With r2SCAN with spin–orbit coupling, we obtain for electron carriers in trigonal Au7P10I (space group P-31m) (remark: The undoped crystal's own electrons and holes change the coefficient by 10 μV/K or more up to 10¹⁸ per cm³ at 600 K and up to 10¹⁹ at 900 K, and the second set's often at heavier doping and lower temperature too. Those values hang on the gap, and on giving electrons and holes the same relaxation time. r2SCAN usually makes a gap too narrow. HSE06 gives these bands a gap of 0.83 eV) a peak thermoelectric power factor per relaxation time at 300 K for a thermopower magnitude of 100 μV/K or more of 3.1 ×10¹⁰ W/(m K² s) and a peak thermoelectric power factor per relaxation time at 600 K for a thermopower magnitude of 100 μV/K or more of 11 ×10¹⁰ W/(m K² s).
With r2SCAN+rVV10, we obtain for Cu2CdSiTe2Se2 (space group Fmm2) a maximum phonon frequency of 392 1/cm, a highest LO phonon frequency at Γ of 392 1/cm, an average phonon frequency of 152 1/cm, a θD (from mean phonon frequency) of 291 K, a max. phononic bandgap width of 153 1/cm and a phonon zero-point energy EZP of 28.2 meV/atom.
Calculations on cubic Ba2HfSnO6 (space group Fm-3m) (evaluated at temperature T = 600 K) with r2SCAN yield a third-order force as a percentage of the second-order force for classical thermal displacements of 20, a 100 × τ_4ph⁻¹/τ_total⁻¹ for heat-carrying modes of 18 and a Wigner coherence term as a percentage of total κL of 11.
In experiments on Ba4B2ON4 (orthorhombic), the density is 5.081 g/cm³ (calculated from X-ray cell). Calculations on Ba4B2ON4 (space group Cmce) with r2SCAN yield an energy above the convex hull of 0.0 meV/atom, a cohesive energy of 5.37 eV atom⁻¹ and a density ρ of 5.06 g/cc.
With r2SCAN+rVV10, we obtain for C4H7NO4 (space group P21) a lattice vibrational free energy at 50 K of 214 meV/atom, a lattice vibrational free energy at 100 K of 213 meV/atom, a lattice vibrational free energy at 200 K of 208 meV/atom, a lattice vibrational free energy at 298 K of 200 meV/atom, a lattice vibrational free energy at 600 K of 155 meV/atom and a lattice vibrational free energy at 1000 K of 60 meV/atom.
Calculations on monoclinic Mn3Cr3O8 (space group C2/m) (evaluated at temperature T = 600 K) with r2SCAN+U yield a κL,a of 9.4 W/mK, a κL,b of 9.8 W/mK and a κph ∥ c of 10 W/mK.
Calculations on hole transport in trigonal Cs2PtC2 (space group P-3m1) with r2SCAN with spin–orbit coupling (remark: The undoped crystal's own electrons and holes change the coefficient by 10 μV/K or more up to 10¹⁸ per cm³ at 900 K, and the second set's often at heavier doping and lower temperature too. Those values hang on the gap, and on giving electrons and holes the same relaxation time. r2SCAN usually makes a gap too narrow. HSE06 gives these bands a gap of 1.53 eV) yield a thermopower at 900 K for a doping level of 1e+18 cm⁻³ of 489 μV K⁻¹, a thermopower at 900 K for a doping level of 1e+19 cm⁻³ of 529 μV K⁻¹, a thermopower at 900 K for a doping level of 1e+20 cm⁻³ of 333 μV K⁻¹ and a thermopower at 900 K for a doping level of 1e+21 cm⁻³ of 127 μV K⁻¹.
Calculations on holes in DyCu4In (space group F-43m) with r2SCAN with spin–orbit coupling (remark: The undoped crystal's own electrons and holes change the coefficient by 10 μV/K or more up to 10²¹ per cm³ at 300 K, up to 10²¹ at 600 K and up to 10²¹ at 900 K, and the second set's often at heavier doping and lower temperature too. Those values hang on the overlap, and on giving electrons and holes the same relaxation time. r2SCAN can close a real gap. In the DFT code and without spin-orbit coupling, HSE06 gives these bands no gap) yield a thermopower at 600 K for a doping level of 1e+18 cm⁻³ of 13 μV K⁻¹, a thermopower at 600 K for a doping level of 1e+19 cm⁻³ of 16 μV K⁻¹, a thermopower at 600 K for a doping level of 1e+20 cm⁻³ of 38 μV K⁻¹ and a thermopower at 600 K for a doping level of 1e+21 cm⁻³ of 96 μV K⁻¹.
With r2SCAN+rVV10, we obtain for monoclinic Zn2(O2)F4 (space group C2/m) a maximum phonon frequency of 1611 1/cm, an average phonon frequency of 280 1/cm, a θD (from mean phonon frequency) of 538 K, a max. phononic bandgap width of 1155 1/cm, a phonon zero-point energy EZP of 52.1 meV/atom and a specific heat at constant volume at 298 K of 0.711 J/g·K.
With r2SCAN, we obtain for triclinic Na4TeO5 (space group P-1) a NN Te–O separation of 1.90 Å and a NN Na–O separation of 2.28 Å.
With r2SCAN, we obtain for monoclinic AgAuP3 (space group C2/m) (remark: By 300 K the gap moves by over half of itself, which is too much for a theory of second order) an electron-phonon contribution to the band gap temperature coefficient at 300 K (fixed lattice) of 0.27 meV/K, an explicit (electron-phonon) part of the zero-point shift of Eg of -7 meV and a vibrational correction to the static bandgap at 300 K without lattice expansion of 68 meV.
Calculations on pyrochlore Bi2Sn2O7 with r2SCAN (remark: has imaginary modes) yield an ε∞ of 5.40, a refraction index of 2.32, a birefringence of 0.000, a below-gap reflectance of 0.159, an electronic polarisability of 21.3 Å³ per formula unit and a maximum polar-mode LO frequency ωLO of 648 1/cm.